DFT results

formula, method, remark, shortest adatom–Cu bond length at the saddle point of the hop with the lowest activation energy [Å], height above the topmost atom of the clean surface at the saddle point of the lowest-barrier hop [Å], Bader charge at the transition state for the most favourable hop [e], Hirshfeld spin moment (absolute value) of the diffusing adatom at the top of the lowest hopping barrier [Bohr magnetons]
single W adatom on the Cu(100) surface alloy with 25 at.% Zn in the outermost layer, r²SCAN+rVV10, functionals disagree on its spin; the added element's arrangement is assumed, 2.41, 1.93, 0.17, 4.01